Calculated properties

Compound & Symmetry & Theory & Result \\
\hline
CsPaAt₆ & #166 & r2SCAN+rVV10 & Cs 5p PDOS per atom integrated over occupied states 6.0; centre of gravity of the occupied Cs 5p states with respect to the top of the valence band -8.58 eV; Pa 6d PDOS per atom integrated over occupied states 2.8; centre of gravity of the occupied Pa 6d states with respect to the top of the valence band -3.31 eV; Pa 5f PDOS per atom integrated over occupied states 1.7; centre of gravity of the occupied Pa 5f states with respect to the top of the valence band -1.29 eV \\
Sr₃Pd₈Pt & #166 & DFT-r2SCAN & Pd 4d PDOS per atom integrated over occupied states 9.5; centroid of the occupied Pd 4d PDOS (EF = 0) -2.47 eV; Pt 5d PDOS per atom integrated over occupied states 9.2; centroid of the occupied Pt 5d PDOS (EF = 0) -2.87 eV \\
Y₂Fe₅Si₄ & #69 & DFT-r2SCAN & Y 4d PDOS per atom integrated over occupied states 2.2; centroid of the occupied Y 4d PDOS (EF = 0) -2.51 eV; Fe 3d PDOS per atom integrated over occupied states 6.9; centroid of the occupied Fe 3d PDOS (EF = 0) -2.54 eV; Si 3p PDOS per atom integrated over occupied states 3.1; centroid of the occupied Si 3p PDOS (EF = 0) -3.65 eV \\
InGaF₄ & #12 & DFT-r2SCAN & In 5s PDOS per atom integrated over occupied states 1.7; centre of gravity of the occupied In 5s states with respect to the top of the valence band -1.43 eV; In 5p PDOS per atom integrated over occupied states 0.5; centre of gravity of the occupied In 5p states with respect to the top of the valence band -3.73 eV; Ga 4s PDOS per atom integrated over occupied states 0.4; centre of gravity of the occupied Ga 4s states with respect to the top of the valence band -8.17 eV \\
Sc₃ZnAl₃Si₂ & #189 & DFT-r2SCAN & Sc 3d PDOS per atom integrated over occupied states 2.0; centroid of the occupied Sc 3d PDOS (EF = 0) -2.13 eV; Zn 3d PDOS per atom integrated over occupied states 9.9; centroid of the occupied Zn 3d PDOS (EF = 0) -8.33 eV; Al 3p PDOS per atom integrated over occupied states 2.5; centroid of the occupied Al 3p PDOS (EF = 0) -3.94 eV \\
SrCl₂·H₂O & #62 & DFT-r2SCAN & O 2p PDOS per atom integrated over occupied states 5.0; centre of gravity of the occupied O 2p states with respect to the top of the valence band -4.36 eV; H 1s PDOS per atom integrated over occupied states 0.3; centre of gravity of the occupied H 1s states with respect to the top of the valence band -7.01 eV; Cl 3p PDOS per atom integrated over occupied states 5.8; centre of gravity of the occupied Cl 3p states with respect to the top of the valence band -1.00 eV \\
CaRuRhB2 & I-4m2 & DFT-r2SCAN & Ru 4d PDOS per atom integrated over occupied states 7.4; centroid of the occupied Ru 4d PDOS (EF = 0) -2.92 eV; Rh 4d PDOS per atom integrated over occupied states 8.2; centroid of the occupied Rh 4d PDOS (EF = 0) -3.51 eV; B 2p PDOS per atom integrated over occupied states 2.4; centroid of the occupied B 2p PDOS (EF = 0) -3.71 eV \\
Sc₆As₃TeS₂ & #12 & DFT-r2SCAN & Sc 3d PDOS per atom integrated over occupied states 1.9; centroid of the occupied Sc 3d PDOS (EF = 0) -3.26 eV; As 4s PDOS per atom integrated over occupied states 1.6; centroid of the occupied As 4s PDOS (EF = 0) -11.60 eV; As 4p PDOS per atom integrated over occupied states 4.1; centroid of the occupied As 4p PDOS (EF = 0) -3.46 eV \\
Ba₄Al₃Ge₅ & #187 & DFT-r2SCAN & Ba 5p PDOS per atom integrated over occupied states 6.0; centroid of the occupied Ba 5p PDOS (EF = 0) -13.81 eV; Al 3p PDOS per atom integrated over occupied states 2.4; centroid of the occupied Al 3p PDOS (EF = 0) -3.11 eV; Ge 4s PDOS per atom integrated over occupied states 1.4; centroid of the occupied Ge 4s PDOS (EF = 0) -8.82 eV \\
Ra₂NBr & #166 & r2SCAN+rVV10 & N 2p PDOS per atom integrated over occupied states 4.8; centre of gravity of the occupied N 2p states with respect to the top of the valence band -0.61 eV; Br 4p PDOS per atom integrated over occupied states 5.8; centre of gravity of the occupied Br 4p states with respect to the top of the valence band -4.25 eV \\
Pd3AuTe8 & C2/m & r2SCAN+rVV10 & Pd 4d PDOS per atom integrated over occupied states 9.1; centroid of the occupied Pd 4d PDOS (EF = 0) -3.75 eV; Au 5d PDOS per atom integrated over occupied states 9.5; centroid of the occupied Au 5d PDOS (EF = 0) -5.14 eV; Te 5s PDOS per atom integrated over occupied states 1.9; centroid of the occupied Te 5s PDOS (EF = 0) -11.68 eV \\
ScZrAgIn & #216 & DFT-r2SCAN & In 5s PDOS per atom integrated over occupied states 1.2; centroid of the occupied In 5s PDOS (EF = 0) -6.14 eV; In 5p PDOS per atom integrated over occupied states 2.8; centroid of the occupied In 5p PDOS (EF = 0) -2.28 eV \\
In2GaBi2 & Ibam & r2SCAN+rVV10 & In 5s PDOS per atom integrated over occupied states 1.3; centroid of the occupied In 5s PDOS (EF = 0) -4.68 eV; In 5p PDOS per atom integrated over occupied states 1.7; Ga 4s PDOS per atom integrated over occupied states 1.3; centroid of the occupied Ga 4s PDOS (EF = 0) -5.48 eV; Ga 4p PDOS per atom integrated over occupied states 1.9 \\
CaLa₂RuO₆ & #14 & DFT-r2SCAN & O 2p PDOS per atom integrated over occupied states 4.9; centre of gravity of the occupied O 2p states with respect to the top of the valence band -3.83 eV \\
AuSbTe & #156 & r2SCAN+rVV10 & Au 5d PDOS per atom integrated over occupied states 9.5; centroid of the occupied Au 5d PDOS (EF = 0) -5.18 eV; Sb 5s PDOS per atom integrated over occupied states 1.9; centroid of the occupied Sb 5s PDOS (EF = 0) -9.28 eV; Sb 5p PDOS per atom integrated over occupied states 3.1; centroid of the occupied Sb 5p PDOS (EF = 0) -3.63 eV \\
Y₄GePSe₂ & #10 & DFT-r2SCAN & Y 4d PDOS per atom integrated over occupied states 2.0; Ge 4s PDOS per atom integrated over occupied states 1.3; centroid of the occupied Ge 4s PDOS (EF = 0) -8.43 eV; Ge 4p PDOS per atom integrated over occupied states 3.3; centroid of the occupied Ge 4p PDOS (EF = 0) -1.91 eV; P 3p PDOS per atom integrated over occupied states 4.0 \\